Formula; Space group; System; Method; Remark; Net magnetic moment [μB/atom]
SmAgPb; P63mc; (10-10) surface, 8.5 Å film; DFT (PBEsol); -; 1.97
Co3 Fe5 Ni1 Pd1; P4mm; (110) face, 7.6 Å thick; HSE06 hybrid DFT; -; 2.26
Co1 Cu5 Ni2; R3m; (11-20) face, 6.2 Å thick; r2SCAN+rVV10; -; 0.42
Ir1 K2 O4; C2/m; -; r2SCAN+D3(BJ); -; 0.14
ErAgSi; P-62m; -; PBEsol+SOC; -; 0.85
Br6 K2 V1; Fm-3m; -; DFT-LDA; -; 0.11
F3 In1 V1; C2/m; -; HSE06 hybrid DFT; -; 0.50
Cl6 Cr1 Na1 Tl2; P-3m1; (10-10) face, 17.9 Å thick; HSE12s; -; 0.30
Cd4 Fe1 O1 Se4; I-4; -; v2-sregTM; -; 0.40
Cr3 Mo1 Rh4; I4/mmm; (100) face, 3.7 Å thick; DFT-LDA; "not the ground state; doubtful: the run may have ended in a false, metastable or unconverged electronic or spin state"; 0.87
Al10 Cu2 Fe1 La2 Mo1; C2; -; r2SCAN meta-GGA; doubtful; 0.12
Al3 Cu1 Nd1; I4mm; (100) face, 6.3 Å thick; DFT (PBEsol); -; 0.75
Ba1 Ir1 O6 Sb1; P312; (11-20) face, 8.0 Å thick; PBEsol+SOC; -; 0.05
Cr1 O6 Pd2; C2/m; two-dimensional (2D) nanosheet, 1-layer-thick film; r2SCAN+rVV10; -; 0.22
Co1 Nb2 Ni3; P63/mmc; (10-10) face, 4.1 Å thick; HISS; -; 0.57
α-Sr2VO4; -; (100) face, 3.8 Å thick; r2SCAN meta-GGA; -; 0.14
Co1 Ni5 Rh4; C2/m; (100) face, 19.1 Å thick; DFT (PBEsol); -; 0.70
Br2 Co1 Cr1 S2; P21/m; -; rev-vdW-DF2; -; 0.50
Ag2 Cu2 Eu1 Ge4 Sr1; C222; -; rev-vdW-DF2+U; -; 0.70
Bi2 Na1 O6 Ru1; P21/c; (001) face, 8.0 Å thick; DFT (PBEsol); not the ground state; 0.28
Hf1 O4 V1; P2/c; (010) face, 5.1 Å thick; HSE06 hybrid DFT; -; 0.17
Fe3 Mn3 Ni4; P4/mmm; (110) face, 3.5 Å thick; HISS; -; 2.60
Hf2Mn3Ge4; Fmmm; -; DFT (PBEsol); -; 0.54
TiCrN; P4/nmm; (100) surface, 4.4 Å film; MS1; doubtful; 0.47